gas-phase reaction Mg(OiPr)2 → MgH(OiPr) + Me2CO by ωB97M-V//PBE0-D3(BJ) (remark: not checked against measurements; the saddle lies below the separated products) => activation enthalpy at 298 K (one step) 114.4 kJ/mol, Gibbs energy of activation at 298 K and 1 bar (one step) 114 kJ/mol, Gibbs energy of activation at 500 K and 1 bar (one step) 113 kJ/mol, Gibbs energy of activation at 700 K and 1 bar (one step) 111 kJ/mol
reaction InF(OH)2(g) + e⁻ → InF(OH)⁺(g) + OH(g) + 2e⁻ by r2SCAN-D4//ωB97X-D3(BJ) (remark: not checked against measurements) => thermochemical threshold energy at 0 K 11.72 eV
electron-induced dipolar dissociation of gaseous SiHClI into I⁻ and SiHCl⁺ by B2GP-PLYP-D3(BJ)//ωB97X-D3(BJ) (remark: not checked against measurements) => thermochemical threshold energy at 0 K 8.06 eV
Σ3 (112)[1-10] symmetric tilt grain boundary of CsCl-structured NiAl with substitutional Si on Al sites, areal solute density 4.98 atoms/nm² by PBEsol + Landauer transport (remark: the same calculation in r2SCAN missed its lab check on pure metals' clean boundaries; may not be converged) => specific resistance added to the clean boundary's 0.092 fΩ m², specific resistance 0.373 fΩ m², mean electron reflection probability 28.1 %, Landauer conductance per area 0.7543 ×10¹⁵ S/m²
polar Pca2₁ ZrO2 containing Be on 3.12% of cation sites together with compensating O-site vacancies on 1.56% of O sites, (111) film, εxx = εyy = -2%, single SQS cell (Zr31BeO63) by r2SCAN+rVV10 => mean Born effective charge of Be 2.01 e, mean Born effective charge of Zr 5.36 e, mean Born effective charge of O -2.67 e
amorphous SiO2 with 1.4 × 10¹⁴ free OH groups/cm², etch step (*O)SiF3 + HF(g) + H2O(g) → *OH + H2O(g) + SiF4(g) (HF breaking the last Si-O back bond, with H2O as the proton's relay; once the site has reacted with 2 HF), Si site, reactant r(Si-F) = 1.56, 1.57, 1.58 Å and r(Si-O) = 1.59 Å, rupture of the 1.59 Å bond, A_cell = 1.45 nm² by r2SCAN+rVV10 (remark: one patch of a glass that a learned potential made; one site of one small amorphous model; the surface is metastable, as it has a lower form) => highest occupied level of the slab (before the step, relative to vacuum) -8.30 eV, lowest unoccupied level of the slab (before the step, relative to vacuum) -2.38 eV, highest occupied level of the slab (after the step, with any gaseous product gone, relative to vacuum) -8.03 eV, lowest unoccupied level of the slab (after the step, with any gaseous product gone, relative to vacuum) -2.09 eV
reaction IrF6* + Zn* → IrF5* + ZnF* on the Ir(111) surface by RPBE//rev-vdW-DF2 => activation barrier from the separately adsorbed reactants 0.31 eV
fluorite-type lanthanum dihydride by r2SCAN + Boltzmann transport with electron-phonon scattering (remark: this method missed its lab check) => phonon-limited resistivity at 295 K 21.0 μΩ cm, electron mean free path at 295 K, as ρλ over the phonon-limited resistivity 8.27 nm